Calculated properties

1. α-germanium(II) telluride, Ag_Ge: HSE06 nearest-neighbour Ag–Te distance, charge state -1 2.86 Å, Ag off-site displacement, q = -1 0.10 Å